At the r2SCAN + T-matrix and Boltzmann transport level, a S_O center in rutile SnO₂ (defect charge q = 0, orientation-averaged) (remark: this method missed its lab check) shows a κ_L at 300 K with 1 × 10¹⁷ defects/cm³ of 47.1 W/m·K, a phonon thermal conductivity at 300 K and a defect density of 1 × 10¹⁸ cm⁻³ of 46.9 W/m·K, a phonon thermal conductivity at 300 K and a defect density of 1 × 10¹⁹ cm⁻³ of 45.4 W/m·K, a lattice contribution to the thermal conductivity at 300 K with 1 × 10²⁰ defects per cm³ of 36.1 W/m·K and a lattice part of the thermal conductivity at 300 K with 1 × 10²¹ defects per cm³ of 18.4 W/m·K.
At the r2SCAN + T-matrix and Boltzmann transport level, a Ce_Zn center in wurtzite ZnO (charge state +2, free-carrier scattering neglected, defect concentration 1 × 10²⁰ cm⁻³, directionally averaged) (remark: this method missed its lab check on dopants that give free carriers; the defect's scattering is probably a little low) shows a 300 K lattice thermal conductivity with phonon MFPs boundary-limited to 20 nm of 8.21 W/m·K, a 300 K lattice thermal conductivity with phonon MFPs boundary-limited to 100 nm of 13.0 W/m·K and a 300 K lattice thermal conductivity with phonon MFPs boundary-limited to 1000 nm of 17.3 W/m·K.
At the HSE06 (partly with r2SCAN force constants) + T-matrix and Boltzmann transport level, an As_O center in ZnInGaO₄ (R3m) (ordered structure, O site coordinated by 1 Ga and 3 Zn, neutral charge state, 1 unpaired electron, defect concentration 1×10²⁰ cm⁻³, directionally averaged) (remark: the same calculation in r2SCAN missed its lab check; leaves out scattering by the defect's spin or reorientation; the real, disordered material conducts heat much less well) shows a 300 K lattice thermal conductivity with phonon MFPs boundary-limited to 20 nm of 4.42 W/m·K, a 300 K lattice thermal conductivity with phonon MFPs boundary-limited to 100 nm of 6.48 W/m·K and a 300 K lattice thermal conductivity with phonon MFPs boundary-limited to 1000 nm of 9.38 W/m·K.
According to PBEsol (partly with r2SCAN force constants) + T-matrix and Boltzmann transport, a Cu_C center in 3C-SiC (net charge +2, 1 unpaired e⁻, 1E20 defects/cc, free-carrier scattering omitted) (remark: the same calculation in r2SCAN missed its lab check on dopants that give free carriers; the defect's scattering is probably a little low; leaves out scattering by the defect's spin or reorientation; may not be converged in the phonon mesh; rough, as its electronic state depends on the k-points; sensitive to a small gap between the defect's levels) has a LTC at 300 K with the defect modelled solely by changes in interatomic force constants of 154 W/m·K.
According to r2SCAN + T-matrix and Boltzmann transport, a vacancy on the Sb sublattice of zinc blende GaSb (+1 charge state, excluding phonon scattering by free carriers) (remark: this method missed its lab check on dopants that give free carriers; the defect's scattering is probably a little low; a lower structure may have been missed; this charge state may not be the stable one) has a κ_L at 300 K with 1 × 10¹⁷ defects/cm³ of 35.9 W/m·K, a phonon thermal conductivity at 300 K and a defect density of 1 × 10¹⁸ cm⁻³ of 33.4 W/m·K, a phonon thermal conductivity at 300 K and a defect density of 1 × 10¹⁹ cm⁻³ of 23.0 W/m·K, a lattice contribution to the thermal conductivity at 300 K with 1 × 10²⁰ defects per cm³ of 9.65 W/m·K and a lattice part of the thermal conductivity at 300 K with 1 × 10²¹ defects per cm³ of 3.01 W/m·K.
At the r2SCAN + T-matrix and Boltzmann transport level, a P_N center in β-Si₃N₄ (6h N site, q = -2, P off-site, no free-carrier scattering, 1×10²⁰ cm⁻³) (remark: this method missed its lab check on dopants that give free carriers; the defect's scattering is probably a little low; this method makes the pure crystal's conductivity far too high) shows a κ_lat perpendicular to c at 300 K of 67.6 W/m·K and a lattice contribution to the thermal conductivity in the c direction at 300 K of 108 W/m·K.
At the PBEsol (partly with r2SCAN force constants) + T-matrix and Boltzmann transport level, a Mo_Al center in wurtzite AlN (defect conc. 1E20/cm3, q = -1, 4 unpaired e⁻, directional avg., excl. free-carrier scattering) (remark: the same calculation in r2SCAN missed its lab check on dopants that give free carriers; the defect's scattering is probably a little low; leaves out scattering by the defect's spin or reorientation; rough, as an atom is too loosely held to be harmonic; rough, as its distortion may be an artifact of one k-point) shows a LTC at 300 K with the defect modelled solely by changes in interatomic force constants of 113 W/m·K.